Calculated properties

crystal; system; functional; remark; result
the reaction Rh(hfac)(CO)2* → Rh(CF3C(O)CC(CF3)O)(CO)2* + H* on Rh(111) precovered with 10.2 Si per nm²; 1.57 nm² cell, hfac: hexafluoroacetylacetonate; harmonic transition-state theory on optB88-vdW//rev-vdW-DF2; "the same calculation in rev-vdW-DF2 missed its lab check on clean surfaces' barriers; the barrier may be too high, as the path starts above the reactants' lowest state; the surface itself rearranges; may be too fast, as any rise to the separated fragments isn't counted"; log10 of the reaction probability per collision from the gas (300 °C) 0.0
first transition state in the aqueous cleavage of the Zn-O bond of Zn(OH)(H2O)2-OGa(OH)2(H2O) (a cluster model of an oxide of In, Ga, Zn or Sn, such as IGZO or ITO) by HF with H3O⁺; "3 further explicit waters, etchant at 1 mol/L, its parts already together, a path on which the metal first binds the new group; at this point: Zn-F forms"; B3LYP-D4/C-PCM; -; magnitude of the imaginary frequency 92 cm-1
Ge(100)-(2×1), with one H on each dimer atom, after adsorbing 1.6 HCl per nm²; 1.28 nm² cell; r2SCAN+rVV10; "a rebuilt layer, which a real surface needn't reach; from a provisional projection"; "mean H-Ge ICOHP (added H bonded to 1 Ge) -5.95 eV; mean H-Ge bond order ICOBI (added H bonded to 1 Ge) 0.94"
Si vacancy (V_Si) near the SiO₂/4H-SiC(11̄00) interface; 2.8 Å into the 4H-SiC from interface 1, at a site bonded to 4 C; TASK; "one site in one model; the same calculation in HSE06 missed its lab check"; "effective correlation energy U (charge -2) 0.67 eV; effective correlation energy U (charge -3) 0.66 eV"
anatase titania; Cu atom occupying a Ti lattice site, net spin 5 μB at charge +2 and 4 μB at charge +1; HISS; "the same atoms are lower as another defect; the host itself traps this carrier about as well; this method missed its lab check"; "transition level above valence band (+2/+1) 1.22 eV; transition level below conduction band (+2/+1) 3.24 eV"
bare Ni(111) surface; ordered monolayer of the amine C6H7N (R-NH2 → RNH2*, R = phenyl), 3.85 molecules per nm², 2 per cell; rev-vdW-DF2; not checked against measurements; "reaction energy per molecule (from the uncoated surface and the gas, negative if favourable) -1.10 eV; reaction energy per area (from the uncoated surface and the gas, negative if favourable) -4.2 eV/nm²; work function of the uncoated surface 5.37 eV"
4H-carborundum; Ti atom occupying a Si lattice site adjacent to interstitial N, 4H polytype, charge 0, Cs symmetry; r2SCAN; -; "bond length N-C (at the defect) 1.343 Å; net spin moment 1 μB"
Cu/Pt(111) (single Cu adatom, 0.25 ML C); -; PBEsol; "not checked against measurements; the added element's arrangement is assumed"; hopping diffusion barrier in the easiest direction 0.578 eV